Calculated properties

With PBEsol, we obtain for the (11-20) surface of ZnCd2SSe2 (P3m1, trigonal) (6.2 Å thick film) an EA of 4.04 eV.
With r2SCAN, we obtain for the (311) surface of cuprite Cu2O (7.6 Å thick film) an EA of 5.19 eV. Measurements on Cu2O (Pn-3m) find an electron affinity of 3.1 eV (approximate value).